Formula  Symmetry  Functional  Highest linear electro-optical (Pockels) coefficient [pm/V]  max. electro-optic FOM (n³r) [pm/V]  Largest electro-optic n³r normalised to the permittivity along the field [pm/V]
Cd(OH)Cl  P63mc  r²SCAN and r²SCAN+rVV10  5.78  33.8  5.66